DFT results

compound, space group, case, method, "d_min(Mo–Se), q = +3 [Å]", "d_min(Mo–Zn), q = +2 [Å]", "d_min(Mo–Zn), q = +1 [Å]", "d_min(Mo–Zn), q = 0 [Å]"
cubic ordered Mg0.125Zn0.875Se, "F-43m, cubic", "Mo_i, an ordered alloy", hybrid DFT (HSE06), 2.69, 2.63, 2.61, 2.58